Computed values

When Pb₃SeTe₂ in I4/mmm (pressure: 3 GPa) is calculated with LC-ωPBE, the calculated direct band gap is 4.534 eV.
When Cd6S2SeTe3 in Cm (+1% biaxial strain in the (001) plane) is calculated with PET-OMAD-S+D3(BJ) (machine-learned potential), the E_strained − E_unstrained is 0.960 meV atom⁻¹ and the mean in-plane stress σ∥ (positive = tensile) is 0.531 GPa.